Computed values

According to CCSD(T)//ωB97X-D3(BJ), the CF2ICF2 + F⁻ channel of DEA to gaseous C2F5I (parent molecule: pentafluoroiodoethane) (remark: not checked against measurements) has a thermochemical threshold energy at 0 K of 1.91 eV.

At the transition-state theory on HSE06-D3(BJ)//r2SCAN+rVV10 level, (dimethylamino)trimethylsilane adsorbed on pristine amorphous HfO2 (cell footprint 1.19 nm², gas pressure set to 10 Pa) (remark: not checked against measurements; one patch of a glass that a learned potential made) shows a log10 of the equilibrium fractional coverage by the intact molecule, ignoring reactions (250 °C) of 0.0.

At the r2SCAN level, the hop of a single Zn impurity into an adjacent Mo vacancy in molybdenum [Im-3m] (migration path of 2.73 Å, initial-to-final site vector (0.5, 0.5, 0.5) in crystal coordinates) (remark: not checked against measurements) shows an energy barrier of 0.52 eV.

According to r2SCAN, the Σ7 (321)[-111] symmetric tilt grain boundary in rock-salt TaC (remark: not checked against measurements) has a grain boundary energy of 2.461 J/m² and an excess volume per area of 0.64 Å.

At the ωB97M-V/SMD//B3LYP-D4 level, the second intermediate in the aqueous oxidation of the Ge-Si bond of Ge(OSiH3)(SiH3)2-SiH3 (a cluster model of SiGe under its native oxide) by H2O2 (3 further explicit waters, etchant at 1 mol/L, multistep oxidation; at this point: with the bond broken and nothing in its place) shows an intrinsic atomic orbital charge on the central Ge of -0.04 e and an intrinsic atomic orbital charge on the leaving Si of 1.02 e.

At the HSE06-D3(BJ)//r2SCAN+rVV10 level, the reaction N-SiH2Cl* + H → N-SiHCl* + H2 (hydrogen abstraction by a radical; following N-H* + SiH2Cl2 → N-SiH2Cl* + HCl; the grafted Si is bonded to one NH of the surface) on β-Si3N4(0001) with 6.0 NH2 and 6.0 NH per nm² (1.50 nm² cell) (remark: not checked against measurements) shows an adsorption energy before reaction (negative if bound) of -0.02 eV, a reaction energy (from the separated reactants to the separated products) of -0.54 eV, a reaction energy (from the separated reactants to the adsorbed products, before desorption) of -0.61 eV and a desorption energy of the gaseous product of 0.07 eV.

At the HSE06 (relaxed in HSE06) level, a-In2O3 with interstitial H (S6 (180-atom structural model)) (remark: a learned potential made the glass; not checked against measurements; the RPA puts such levels lower in energy) shows a transition level below conduction band (+1/-1, between each charge's most stable site, counting only the hydride at -1) of -1.26 eV and a transition level below conduction band (+1/-1, between each charge's most stable site) of -1.08 eV.

According to r2SCAN+rVV10//rev-vdW-DF2, H2O on F-precovered Ir(111) (13.6 F/nm²) (simulation cell of 1.03 nm² in the surface plane) (remark: the same calculation in rev-vdW-DF2 missed its lab check on clean surfaces) has an adsorption energy (negative if bound) of -2.32 eV and a change in adsorption energy from the clean surface (positive if weaker) of -1.62 eV.